First-principles data

According to r2SCAN+rVV10, a neutral Sn-on-Ge antisite (site 8 of 9) in triclinic ordered Sn<sub>0.4375</sub>Ge<sub>0.5625</sub> (P1, #1) (32-atom simulation cell) has a calculated E<sub>LUMO</sub> − E<sub>HOMO</sub> of 0.000 eV.
According to PBEsol, the (1 0 1) tetragonal intermetallic Y<sub>5</sub>CuGa<sub>4</sub> surface (P4/mmm, #123) (thickness t = 6.8 Å) has a D(E) averaged from about 0.2 eV below to about 0.2 eV above E<sub>F</sub> of 0.862 states/eV per atom.
According to rMS-RPBEl, orthorhombic Sc<sub>3</sub>As<sub>2</sub>Se (Immm, #71) (remark: doubtful: it includes the strain energy of another functional's geometry) has a formation energy per atom of -1.52 eV per atom.
According to r2SCAN, cubic intermetallic TaCo<sub>2</sub>Cu (Fm-3m, #225) has a D(E) averaged from about 0.4 eV below to about 0.4 eV above E<sub>F</sub> of 0.441 states/eV per atom.
According to SOGGA, tetragonal intermetallic Ta<sub>3</sub>W<sub>4</sub>Cr (P4/mmm, #123) (remark: doubtful: it includes the strain energy of another functional's geometry) has a formation energy per atom of -0.03 eV per atom.
At the optB88-vdW level, a neutral Cr vacancy (site 4 of 4) in monoclinic KCr<sub>3</sub>S<sub>5</sub> (potassium chromium sulfide) (C2/m, #12) (36-site supercell, all Δμ = 0 relative to the elemental phases) (remark: not the ground state; doubtful: it includes the strain energy of another functional's geometry) shows a defect formation energy of 2.84 eV.
According to HSE06, trigonal In<sub>2</sub>GaAl<sub>3</sub>P<sub>6</sub> (indium gallium aluminum phosphide) (P3m1, #156) has a calculated widest gap in the density of states around E<sub>F</sub> of 1.886 eV and a calculated E<sub>LUMO</sub> − E<sub>HOMO</sub> of 1.886 eV.
According to HISS, cubic NaSr<sub>4</sub>B<sub>3</sub>N<sub>6</sub> (Im-3m, #229) has a calculated E<sub>g</sub> of 3.70 eV.